First-principles data

amorphous Ga-Zn mixed oxide with a molar Ga-to-Zn ratio of 1:2, H atom (of a hydroxyl; nearest O at 0.969 and 2.42 Å; its O has Zn at 2.01 Å (which has 4 O), Zn at 2.04 Å (4 O), Zn at 2.05 Å (4 O)) at interstitial H (charge +1; as a hydroxyl; nearest metals Zn at 2.4 Å, Zn at 2.5 Å, Zn at 2.6 Å, Zn at 3.2 Å and Zn at 3.2 Å); LAK on r2SCAN geometries (remark: such values missed their lab check, which had only other elements; a learned potential made the glass); C_Q(²H): 0.294 MHz; EFG asymmetry parameter η: 0.04
amorphous Ga-Zn mixed oxide with a molar Ga-to-Zn ratio of 5:1, H atom (neighbours Ga at 1.56 Å (which has 3 O), Zn at 2.17 Å (4 O); nearest O at 2.45 and 2.63 Å) at an O vacancy holding one H (charge +1; as H on metal; the missing O was bonded to 2 Ga and 1 Zn; nearest metals Ga at 1.7 Å, Zn at 2.0 Å, Ga at 2.5 Å, Ga at 2.8 Å and Ga at 3.2 Å); r2SCAN meta-GGA (remark: such values missed their lab check, which had only other elements; a learned potential made the glass); C_Q(²H): 0.079 MHz; EFG asymmetry parameter η: 0.18
amorphous In-Zn mixed oxide with a molar In-to-Zn ratio of 1:5, H atom (neighbours Zn at 1.67 Å (which has 3 O), Zn at 1.73 Å (2 O), Zn at 1.93 Å (3 O); nearest O at 2.52 and 2.67 Å) at interstitial H (charge -1; as H on metal; nearest metals Zn at 1.7 Å, Zn at 1.7 Å, Zn at 1.9 Å, Zn at 3.1 Å and Zn at 3.2 Å); r2SCAN meta-GGA (remark: such values missed their lab check, which had only other elements; a learned potential made the glass; usually not the lowest form at this charge); C_Q(²H): -0.048 MHz; EFG asymmetry parameter η: 0.37
amorphous In-Ga oxide (In:Ga = 1:5), H atom (neighbours Ga at 1.58 Å (which has 3 O), In at 2.17 Å (5 O); nearest O at 2.44 and 2.59 Å) at an O vacancy with one H 3.0 Å away (charge -1; as H on metal; the missing O was bonded to 3 Ga; the metals nearest to the vacant site are Ga at 1.4 Å, Ga at 1.7 Å, Ga at 2.2 Å, Ga at 3.5 Å and Ga at 3.5 Å); LAK on r2SCAN geometries (remark: such values missed their lab check, which had only other elements; a learned potential made the glass; metals trap two of the electrons, and in HSE06 such forms are almost never as stable as charge +1; includes a lasting rearrangement of the glass); C_Q(²H): 0.084 MHz; EFG asymmetry parameter η: 0.14